Simulation summary

When the (100) RhCaSi surface (#129) (8.2 Å film) is calculated with DFT (PBEsol), the average nearest-neighbor distance is 2.522 Å, the film thickness measured between the outermost atomic centers is 6.754 Å and the minimum interatomic distance is 2.319 Å.
We ran rVV10 on PtTaS2Se2 (#156) and found that its electronic density of states near the Fermi level (within about 0.4 eV) is 0.337 states/eV per atom.
We ran optB88-vdW on AuRb2Cl (#166) and found that its effective mass of electrons is 0.43 mₑ.
When ordered Sn0.25Si0.25Ge0.5Se2 (#5) is calculated with BEEF-vdW, the effective mass of electrons is 0.36 mₑ.